Task: estimate the HISS result for TiPd<sub>2</sub>Sn in P4/mmm.
Answer: calculated bandgap 0.00 eV

Q: What does DFT-LDA give for Ti<sub>2</sub>TaAl<sub>5</sub> in I4/mmm?
A: The calculated bandgap is 0.00 eV.